DFT results

We ran GGA-PBEsol on Nb2ZrPb3O9 (P4mm) (ε_[001] = +1.6%, uniaxial) and found that its calculated Eg is 0.0 eV.
We ran GGA-PBEsol on ordered Ba0.5Sr0.5ZrO3 (Pmm2) (ε_[010] = -1.5%, uniaxial) and found that its me* is 0.77 m_e.
When Cr2YLaO6 (R3) is calculated with revPBE, the magnetization M is 0.0 μ_B/atom.
When VInP2Br2 (P-6m2) is calculated with vdW-DF-cx (remark: without LO-TO splitting), the maximum zone-center phonon frequency (no LO-TO splitting) is 433 cm-1.